DFT results

Cs$_{2}$ThCl$_{6}$ (Fm$\bar{3}$m, #225) by DFT (PBEsol) => calculated largest gap near E$_{F}$ 4.901 eV, calculated HOMO-LUMO energy gap ΔE$_{HL}$ 4.901 eV
Ta$_{2}$Mn$_{3}$Au (P6$_{3}$/mmc, #194) by DFT (PBEsol) => formation energy from the elements -0.1 eV per atom
Hf3ZrFe4 (P4/mmm), (110) surface, 4.4 Å film by MACE-MPA-0 (machine-learned potential) => E$_{surf}$ 1.9 J/m²
Co$_{4}$PtNi (Pmm2, #25) by DFT (PBEsol) => electronic DOS in a window of about ±0.2 eV centered on the Fermi energy 1.065 states/eV per atom, spin polarisation of the electronic states near the Fermi level -65.71 %, shear modulus (VRH average) 110.5 GPa, E$_{Hill}$ 287.9 GPa, maximum atom-resolved spin moment 1.756 Bohr magnetons, Poisson's ratio (Voigt–Reuss–Hill average) 0.302
SrPt4ZnSb (P-1), neutral Pt interstitial, 42-atom cell by DFT (r2SCAN) => maximum atomic displacement in the host lattice 1.277 angstrom
SeO$_{2}$ (Pmc2$_{1}$, #26), substitutional phosphorus impurity at the selenium site (site 2 of 2), sublattice concentration 1/8 by B3PW91 => calculated largest gap near E$_{F}$ 3.433 eV, calculated HOMO-LUMO energy gap ΔE$_{HL}$ 3.433 eV, total spin moment per cell 1 Bohr magnetons, maximum atom-resolved spin moment 0.284 Bohr magnetons
TlIn$_{4}$I$_{5}$ (C2/m, #12), substitutional lead impurity at the indium site (site 2 of 2), sublattice concentration 1/12 by DFT (PBEsol) (remark: doubtful) => substitution energy 0.8 eV
Au$_{5}$Cu$_{4}$Ga$_{2}$ (C2/m, #12) by DFT (PBEsol) => shortest nearest-neighbor distance 2.603 angstrom
Pd$_{5}$SnSi (P4/mmm, #123), substitutional germanium impurity at the silicon site, sublattice concentration 1/4 by DFT (r2SCAN) => substitution energy 0.7 eV
Zn$_{7}$Al (I4/mmm, #139) by DFT (PBEsol) (remark: without LO-TO splitting) => top zone-centre optical mode 236 1/cm
CaMgZn$_{2}$Al$_{2}$ (P$\bar{3}$m1, #164) by vdW-DF2 => electronic DOS in a window of about ±0.4 eV centered on the Fermi energy 0.386 states/eV per atom
Ga$_{2}$GeO$_{5}$ (Pnnm, #58), substitutional phosphorus impurity at the oxygen site (site 2 of 4), sublattice concentration 1/20 by hybrid DFT (HSE06) => calculated largest gap near E$_{F}$ 2.143 eV, calculated HOMO-LUMO energy gap ΔE$_{HL}$ 2.143 eV, total spin moment per cell 1 Bohr magnetons, maximum atom-resolved spin moment 0.424 Bohr magnetons
HgGaSbTe(11$\bar{2}$0) surface (R3m, #160), d$_{slab}$ = 11.1 Å by hybrid DFT (HSE06) (remark: doubtful: it includes the strain energy of another functional's geometry) => E$_{surf}$ 0.3 J/m²
TlAsS$_{2}$ (P$\bar{1}$, #2), nanosheet, 2-layer by rev-vdW-DF2 => cleavage energy 0.4 J/m²
Pt$_{3}$CuAl$_{6}$ (P3m1, #156), neutral boron in an interstitial position, 40-atom cell, μ$_{i}$ = μ$_{i}$(pure element) by DFT (PBEsol) => formation energy E$_{f}$ 2.4 eV
ScZrIrAg (F-43m), (110) surface, 9.3 Å film by hybrid DFT (HSE06) => electronic DOS in a window of about ±0.2 eV centered on the Fermi energy 0.619 states/eV per atom
Ba2Bi2O5 (Pnma) by DFT (r2SCAN) => formation energy from the elements -2.1 eV per atom
RbAgHgSe$_{2}$(010) surface (C2/m, #12), d$_{slab}$ = 6.6 Å by DFT (PBEsol) => calculated E$_{g}$^dir 1.070 eV
Fr2TlTaO4 (Imm2), neutral O vacancy (5-fold site), 32-atom cell, from the pure elements by SCAN+rVV10 (remark: doubtful: it includes the strain energy of another functional's geometry) => formation energy E$_{f}$ 5.4 eV
Bi2AsS (R-3m), (11-20) surface, 4.0 Å film by TM => WF 4.1 eV
VGaO$_{3}$(10$\bar{1}$0) surface (P6$_{3}$/mmc, #194), d$_{slab}$ = 10.9 Å by hybrid DFT (HSE06) => ionization potential 6.0 eV
Ag14GaGe (Amm2), neutral O interstitial, 32-atom cell by DFT (r2SCAN) => maximum atomic displacement in the host lattice 0.483 angstrom
Sr$_{2}$Pt$_{4}$PdGa$_{3}$ (P$\bar{4}$m2, #115), neutral platinum monovacancy (site 1 of 3), 30 atoms/cell by DFT (PBEsol) => electronic DOS in a window of about ±0.4 eV centered on the Fermi energy 0.449 states/eV per atom
WRhCo$_{2}$ (Amm2, #38), neutral cobalt monovacancy (site 3 of 3), 32 atoms/cell by DFT (PBEsol) => electronic DOS in a window of about ±0.4 eV centered on the Fermi energy 0.817 states/eV per atom, spin polarisation of the electronic states near the Fermi level -4.60 %, total spin moment per cell 4.03 Bohr magnetons, maximum atom-resolved spin moment 0.466 Bohr magnetons
3R-MoS$_{2}$, substitutional rhodium impurity at the molybdenum site, 14.3% Rh substitution by HISS => calculated largest gap near E$_{F}$ 0.779 eV, calculated HOMO-LUMO energy gap ΔE$_{HL}$ 0.779 eV, total spin moment per cell 3 Bohr magnetons, maximum atom-resolved spin moment 0.471 Bohr magnetons
Ti$_{3}$Ir (Immm, #71), neutral titanium-on-iridium antisite defect, supercell size: 36 atoms, chemical potential limit: Ti-rich by PET-OMat-S (machine-learned potential) => formation energy E$_{f}$ 0.3 eV
LaYTaNbO$_{8}$ (C2, #5) by RS-DDH => calculated E$_{gap}$ 5.7 eV
MgAgCu$_{2}$ (I4/mmm, #139) by DFT (PBEsol) => average volume per atom 14 Å^3/atom
Ag$_{2}$Al$_{2}$Se$_{3}$S (C2, #5) by hybrid DFT (HSE06) => mass per unit volume 4.694 g/cm^3, mean nearest-neighbour (NN) spacing 2.391 angstrom, unit-cell edge length a 12.25 angstrom, cell length b 5.975 angstrom, lattice parameter c 5.902 angstrom, cell angle beta (conventional cell) 118.0 degrees
TaRu$_{5}$Si$_{4}$(110) surface (P4/mmm, #123), d$_{slab}$ = 6.2 Å by vdW-DF-C09 (remark: doubtful: it includes the strain energy of another functional's geometry) => E$_{surf}$ 2.5 J/m²
MgCd$_{2}$SSe$_{2}$ (P3m1, #156) by DFT (PBEsol) => stiffness matrix element C33 118.8 GPa, stiffness matrix element C44 38.07 GPa, Poisson's ratio (Voigt–Reuss–Hill average) 0.283, polycrystalline longitudinal elastic wave velocity v$_{l}$ 4.562 km s⁻¹, polycrystalline shear wave velocity 2.511 km s⁻¹, elastic Debye temperature θ$_{D}$ 303.3 K
Pt3SSe3Te2 (Cm), (010) surface, 7.8 Å film by SG4 => electronic DOS in a window of about ±0.2 eV centered on the Fermi energy 0.506 states/eV per atom